DFT results

Within r²SCAN, Sr6Au5P (space group Immm) is found to have an electric field gradient (EFG) Vzz at phosphorus nuclei of 0.17 ×10²¹ V/m² and an EFG asymmetry (P) of 0.64.

Within r²SCAN, HgZnO2 (space group R-3m) is found to have an electric field gradient (EFG) Vzz at zinc nuclei of 2.65 ×10²¹ V/m², an EFG asymmetry (Zn) of 0.00, a magnitude of the Zn quadrupole coupling constant of 7.82 MHz, a maximum zinc nuclear quadrupole resonance (NQR) frequency of 2.35 MHz, an electric field gradient (EFG) Vzz at oxygen nuclei of 12.5 ×10²¹ V/m² and an EFG asymmetry (O) of 0.00.

Within r2SCAN+rVV10, Pb2AsI (space group R-3m) is found to have an electric field gradient (EFG) Vzz at iodine nuclei of 14.9 ×10²¹ V/m², an EFG asymmetry (I) of 0.00, a magnitude of the I quadrupole coupling constant of 247 MHz and a maximum iodine nuclear quadrupole resonance (NQR) frequency of 74.2 MHz.

Within r²SCAN, Eu6SeO12 (space group R-3) is found to have an electric field gradient (EFG) Vzz at selenium nuclei of 0.45 ×10²¹ V/m² and an EFG asymmetry (Se) of 0.00.

BaAu3Sb (space group Cmcm) was studied in r2SCAN+rVV10, where its electric field gradient (EFG) Vzz at barium nuclei equals 2.01 ×10²¹ V/m², its EFG asymmetry (Ba) equals 0.01, its magnitude of the Ba quadrupole coupling constant equals 11.5 MHz, its maximum barium nuclear quadrupole resonance (NQR) frequency equals 5.74 MHz, its electric field gradient (EFG) Vzz at antimony nuclei equals -2.39 ×10²¹ V/m² and its EFG asymmetry (Sb) equals 0.58.

Within r²SCAN, Nb2NiB3 (space group Fmmm) is found to have an electric field gradient (EFG) Vzz at nickel nuclei of -2.24 ×10²¹ V/m², an EFG asymmetry (Ni) of 0.98, a magnitude of the Ni quadrupole coupling constant of 8.77 MHz and a maximum nickel nuclear quadrupole resonance (NQR) frequency of 5.04 MHz.

Au7InAl2 (space group I4/mmm) was studied in r²SCAN, where its electric field gradient (EFG) Vzz at indium nuclei equals -0.94 ×10²¹ V/m², its EFG asymmetry (In) equals 0.00, its magnitude of the In quadrupole coupling constant equals 17.5 MHz, its maximum indium nuclear quadrupole resonance (NQR) frequency equals 2.92 MHz, its electric field gradient (EFG) Vzz at aluminum nuclei equals 0.88 ×10²¹ V/m² and its EFG asymmetry (Al) equals 0.00.

Mg14FeBi (space group P-6m2) was studied in r²SCAN, where its electric field gradient (EFG) Vzz at iron nuclei equals -1.27 ×10²¹ V/m², its EFG asymmetry (Fe) equals 0.20, its electric field gradient (EFG) Vzz at bismuth nuclei equals 8.76 ×10²¹ V/m², its EFG asymmetry (Bi) equals 0.05, its magnitude of the Bi quadrupole coupling constant equals 89.4 MHz and its maximum bismuth nuclear quadrupole resonance (NQR) frequency equals 14.9 MHz.